First-principles data

Calculations on 1T-tantalum diselenide (P-3m1) (biaxial ε∥ = -1.5%, (0001) plane) with PBE+D3(BJ) (remark: without LO-TO splitting) yield an ω_max(Γ) of 274 cm-1.

Calculations on Na2KPS4 (I-42m) with GGA-PBE yield a minimum optical phonon frequency ω_min at the Γ point (imaginary modes negative) of 67.69 cm-1, a ⟨ε∞⟩ of 3.538, a static refractive index n(0) averaged over directions of 1.881 and a refractive index difference ne − no of 0.000.

Calculations on GeSiO4 (C2) (biaxial ε∥ = +3%, (010) plane) with GGA-PBE yield a mean atomic volume of 17 Å³ per atom.

With LDA, we obtain for VTi2S2Se4 (P3m1) (-0.75% uniaxial deformation along [1-100]) a density of states within about 0.2 eV of the Fermi energy of 0.419 states/eV per atom, a spin polarization ratio near the Fermi energy of 6.92 % and a max. atomic spin moment ms of 0.771 μB.

With GLLB-SC, we obtain for InGa2N3 (Cm) (-3% uniaxial strain along [010]) an average electron effective mass of 0.13 m_e.

Calculations on Nb2Se3Te (P3m1) with rSCAN yield a density of states within about 0.4 eV of the Fermi energy of 0.604 states/eV per atom.

With GGA-PBE, we obtain for Mo4Cr4CN7 (P3m1) (+1.6% biaxial strain in the (0001) plane) (remark: doubtful) an a of 2.829 angstrom, a c-axis length of 21.61 angstrom, a mass density of 7.782 g/cm³, an average nearest-neighbor distance of 2.095 angstrom, a distance from chromium to the closest atom in its first coordination shell of 2.052 angstrom and a longest center-to-vertex distance in the Cr coordination polyhedron of 2.077 angstrom.

With PET-OMat-S+D3(BJ) (machine-learned potential), we obtain for Cd4SSeTe2 (P-42m) a minimum optical phonon frequency ω_min at the Γ point (imaginary modes negative) of 30.84 cm-1.